KHoO2 in R-3m, element: O, hole: whole
functional: r2SCAN, with a whole hole
first-inflection energy of the oxygen K absorption edge with a full 1s core hole: 532.2 eV
O K-edge first-peak energy with a full core hole: 533.0 eV
cross-section σ at the first oxygen K-edge NEXAFS peak with a full 1s hole: 1.195 Mb
position of the most intense feature in the oxygen K-edge spectrum calculated with a full 1s hole: 533.0 eV

zircon-type scandium phosphate in I41/amd, element: O, hole: whole
functional: r2SCAN, with a whole hole
first-inflection energy of the oxygen K absorption edge with a full 1s core hole: 533.9 eV
O K-edge first-peak energy with a full core hole: 534.9 eV
cross-section σ at the first oxygen K-edge NEXAFS peak with a full 1s hole: 0.941 Mb
position of the most intense feature in the oxygen K-edge spectrum calculated with a full 1s hole: 537.4 eV

Ruddlesden–Popper Dy2Ti2O5S2, element: O, hole: whole
functional: r2SCAN, with a whole hole
first-inflection energy of the oxygen K absorption edge with a full 1s core hole: 530.6 eV
O K-edge first-peak energy with a full core hole: 531.3 eV
cross-section σ at the first oxygen K-edge NEXAFS peak with a full 1s hole: 0.828 Mb
position of the most intense feature in the oxygen K-edge spectrum calculated with a full 1s hole: 531.3 eV

wolframite-type zinc molybdate, element: O, hole: whole
functional: r2SCAN, with a whole hole
first-inflection energy of the oxygen K absorption edge with a full 1s core hole: 530.2 eV
O K-edge first-peak energy with a full core hole: 530.7 eV
cross-section σ at the first oxygen K-edge NEXAFS peak with a full 1s hole: 1.071 Mb
position of the most intense feature in the oxygen K-edge spectrum calculated with a full 1s hole: 530.7 eV

PrLuO3 perovskite, element: O, hole: whole
functional: r2SCAN, with a whole hole
first-inflection energy of the oxygen K absorption edge with a full 1s core hole: 532.2 eV
O K-edge first-peak energy with a full core hole: 532.7 eV
cross-section σ at the first oxygen K-edge NEXAFS peak with a full 1s hole: 1.330 Mb
position of the most intense feature in the oxygen K-edge spectrum calculated with a full 1s hole: 532.7 eV

cubic YCu6O8I in Fm-3m, element: O, hole: whole
functional: r2SCAN, with a whole hole
remark: may be 1 to 2 eV off in a magnet with no gap
first-inflection energy of the oxygen K absorption edge with a full 1s core hole: 528.7 eV
O K-edge first-peak energy with a full core hole: 529.2 eV
position of the most intense feature in the oxygen K-edge spectrum calculated with a full 1s hole: 537.0 eV

hexagonal Ge3Sb2O9 in P63/m, element: O, hole: whole
functional: r2SCAN, with a whole hole
first-inflection energy of the oxygen K absorption edge with a full 1s core hole: 532.4 eV
O K-edge first-peak energy with a full core hole: 534.1 eV
cross-section σ at the first oxygen K-edge NEXAFS peak with a full 1s hole: 1.248 Mb
position of the most intense feature in the oxygen K-edge spectrum calculated with a full 1s hole: 534.1 eV